First-principles data

Task: estimate the PET-MAD-S 1.6 (machine-learned potential) result for a Cd dopant on a Sc site (CdSc) (next to 2 In, 2 Mg and 8 Sc) in MgSc6In in #123 (on 1 of 24 sublattice sites).
Answer: energy of substitution -0.39 eV

Q: What does PBE0 give for Sn2SiSeS3 in #8?
A: The calculated energy band gap is 2.07 eV.